Simulation summary

Task: estimate the ωB97M-V//ωB97X-D3(BJ) result for the gas-phase reaction e + FeH2(CO)4 → CO⁺ + FeH2(CO)3 + 2e (remark: not checked against measurements).
Answer: thermochemical threshold at 0 K 15.97 eV